Task: estimate the r²SCAN+rVV10 result for the reaction InMe2* → InMe* + Me* (further dissociation; following InMe3 → InMe2* + Me*; the grafted In is bonded to two Ge of the surface) on clean buckled-dimer Ge(100)-p(2×2) (1.28 nm² supercell).
Answer: transition-state interatomic distance of the C–Ge bond made in the reaction 2.61 angstrom, TS bond length of the In–C bond that is cleaved 2.32 angstrom and lower bound on the imaginary frequency of the transition state 99 1/cm